- rock-salt YSb in Fm-3m: PBEsol longitudinal wave velocity of the polycrystalline aggregate 4.376 km/s, polycrystalline transverse sound velocity 2.512 km/s, ΘD (elastic) 271.6 K
- monoclinic Au1 Se5 Y6 in C2/m: vdW-DF-C09 near-Fermi-level density of states (DOS, window half-width ≈ 0.4 eV) 0.396 states/eV per atom
- tetragonal mercury sulfide in P4₂/mnm, Vac_Hg (q = 0), 32-atom cell, Hg-rich: LDA (remark: doubtful: it includes the strain energy of another functional's geometry) E_f 2.81 eV
- rock-salt gallium nitride in Fm3̄m: HSE06 calculated electronic band gap 1.87 eV [measured: GaN (hexagonal, P63mc): band gap 3.4 eV]
- SnAu2F8, sheet: r2SCAN lattice parameter a 4.913 angstrom, cell parameter along the b axis 7.731 angstrom, geometric thickness (center to center of the outermost atoms) 3.136 angstrom
- (112̄0) trigonal Mg1 Te4 Zn3 surface in P3m1, 8.7 Å film: PBEsol surface energy σ 0.28 J/m2
- tetragonal Cu1 Hf1 Mo1 Ti1 in P4mm, Mo_Hf (q = 0), 32-atom cell: r2SCAN maximum displacement of a host atom from its unrelaxed position 0.108 angstrom
- orthorhombic Ge1 Si1 Sn2 in Ama2, Si_Ge (q = 0), 32-atom cell, from the pure elements: PBEsol E_f 0.17 eV
- (110) monoclinic Cu1 Rh5 surface in C2/m, 10.2 Å film: HSE06 near-Fermi-level density of states (DOS, window half-width ≈ 0.2 eV) 0.923 states/eV per atom
- orthorhombic Mg1 S2 Te1 Zn2 in Imm2, Li_Mg, 1 in 5: r2SCAN+SOC (remark: doubtful: it includes the strain energy of another functional's geometry) substitutional energy 0.60 eV
- monoclinic Al1 As2 Ga1 in Cm, As_Ga (q = 0), 40-atom cell: PBEsol near-Fermi-level density of states (DOS, window half-width ≈ 0.4 eV) 0.370 states/eV per atom
- Ag2HgGeTe4 in I-4: PET-OMAD-S (machine-learned potential) formation enthalpy -0.04 eV/atom
- cubic Rh7 Ti1 in Fm3̄m, Zr_Ti, 1 in 4: r2SCAN+SOC near-Fermi-level density of states (DOS, window half-width ≈ 0.4 eV) 0.960 states/eV per atom
- (100) monoclinic Cu1 Li5 O4 surface in C2/m, 8.9 Å film: HSE06 average nearest-neighbor distance 1.809 angstrom, film thickness measured between the outermost atomic centers 8.687 angstrom, min. internuclear distance 1.737 angstrom
- Sc5HfN6 in C2/m, (010) surface, 9.5 Å film: r2SCAN electron work function 2.26 eV
- CaHgBr2 in R-3m, (11-20) surface, 8.3 Å film: MVS VBM depth below vacuum 4.80 eV
- (112̄0) trigonal Ga2 Ir2 La1 Sr1 surface in P3̄m1, 8.6 Å film: PBEsol surface energy σ 1.07 J/m2
- orthorhombic Cl1 Sc1 Se1 in Pmmn, 2D form, 3 layers: r2SCAN electron affinity 4.58 eV
- D03 Fe3Ga in Fm-3m, Cr substituting for Fe (next to 8 Fe), 1 in 24: r2SCAN near-Fermi-level density of states (DOS, window half-width ≈ 0.4 eV) 0.765 states/eV per atom, spin polarisation near the Fermi level -48.80 %, net spin magnetisation per cell 58.95 μB, largest on-site spin moment 2.799 μB
- NiAgZn4 in C2/m, (100) surface, 4.3 Å film: PBEsol+DMFT largest long-lived d-shell local moment in the paramagnetic state 0.051 μB, instantaneous d-shell moment (maximum over sites) 0.807 μB, mass enhancement m*/m 1.056
- molybdenum dichloride dioxide, 2D form: HSE12s electron affinity 5.80 eV
- Mo7Ag in P4/mmm, neutral Mo vacancy (site 2 of 3), 32-atom cell: HSE06 near-Fermi-level density of states (DOS, window half-width ≈ 0.4 eV) 0.656 states/eV per atom
- (110) tetragonal In1 Ir1 Y2 surface in P4/mmm, 4.9 Å film: r2SCAN calculated electronic band gap 0.00 eV
- (112̄0) rhombohedral As3 Cd2 K1 Mg2 surface in R3̄m, 11.0 Å film: HSE06 VBM depth below vacuum 4.71 eV
- ZrRu6P4 in P-6m2, neutral Ru vacancy (11-fold site), 33-atom cell: r2SCAN avg. 1NN radial relaxation around the defect (+ outward, − inward) -0.066 angstrom, maximum displacement of a host atom from its unrelaxed position 0.248 angstrom
- orthorhombic Cl3 K2 Tl1 in Immm, Vac_Cl (q = 0) (site 2 of 2), 30-atom cell: r2SCAN+rVV10 net spin magnetisation per cell 1 μB, largest on-site spin moment 0.139 μB
- rhombohedral Co1 Pd1 Pt2 in R3̄m: PET-OMat-S (machine-learned potential) modulus of rigidity (Hill average) 74.07 GPa, Hill-averaged Young's modulus 197.6 GPa, single-crystal elastic constant C11 335.7 GPa, single-crystal elastic constant C12 150.4 GPa, single-crystal elastic constant C13 123.5 GPa, single-crystal elastic constant C33 319.6 GPa
- tetragonal Ag2 Cu1 P1 S4 in I4̄: HSE06 calculated max. energy gap near EF 2.406 eV, calculated gap between the highest occupied and lowest unoccupied levels 2.406 eV
- cubic B6 Co21 Mn2 in Fm3̄m, Zn_Co (3-fold site), 1 in 21: r2SCAN near-Fermi-level density of states (DOS, window half-width ≈ 0.4 eV) 0.833 states/eV per atom, spin polarisation near the Fermi level -52.93 %, net spin magnetisation per cell 35.85 μB, largest on-site spin moment 3.646 μB
- monoclinic Co5 Fe1 Ga6 in C2/m, Si_Ga (next to 6 Co and 2 Fe), 1 in 12: WC (remark: doubtful: it includes the strain energy of another functional's geometry) substitutional energy -0.66 eV
- rhombohedral Ag3 Cu7 in R3̄m, Mg_Ag (next to 9 Ag and 3 Cu), 16.7% Mg: r2SCAN lattice parameter a 2.705 angstrom, unit-cell parameter c 63.58 angstrom, mean distance between the dopant and its 12 nearest neighbours 2.753 angstrom, relative change in mean atomic volume 0.295 %
- NiAs-type AlAs in P63/mmc, S substituting for As, 5.56% S: N12 (remark: doubtful) near-Fermi-level density of states (DOS, window half-width ≈ 0.4 eV) 0.146 states/eV per atom